Calculated properties

Calculations on the gas-phase oxidative addition Ni(PF3)3 + H2O → NiH(OH)(PF3)3 with ωB97X-D3(BJ) yield an atomic charge of Ni in the first reactant from Hirshfeld population analysis of -0.19 e, a r(O-H) for the reacting bond of reactant 2 of 0.96 Å, an O–H Mayer bond order in the second reactant (reacting bond) of 1.00 and a Hirshfeld atomic charge q(O) in the second reactant of -0.33 e. Calculations on the gas-phase oxidative addition Ni(PF3)3 + SiH4 → NiH(SiH3)(PF3)3 with ωB97X-D3(BJ) yield an atomic charge of Ni in the first reactant from Hirshfeld population analysis of -0.19 e, a r(Si-H) for the reacting bond of reactant 2 of 1.48 Å, a Si–H Mayer bond order in the second reactant (reacting bond) of 0.96 and a Hirshfeld atomic charge q(Si) in the second reactant of 0.29 e.